DFT results

According to DFT-r2SCAN, a Br_{S} center in a sheet of Mo₂SSe₂Te (dopant: Br, 25%) has a separation of the outermost nuclei along the surface normal of 3.678 Å, an average distance from the dopant site to its 3 nearest neighbors of 2.680 Å and an areal strain based on area per atom of 1.479 %.
According to DFT-r2SCAN, the (11-20) surface of Zr2TiNbN4 [P-6m2] (6.1 Å film) has a work function of 3.83 eV.